Simulation summary

HSE06 predicts that LaBiScAlO6 (space group R3) (remark: doubtful: it includes the strain energy of another functional's geometry) has an enthalpy of mixing ΔH_mix from the R3 end members Bi2ScAlO6 and La2ScAlO6 of 10.38 meV atom⁻¹.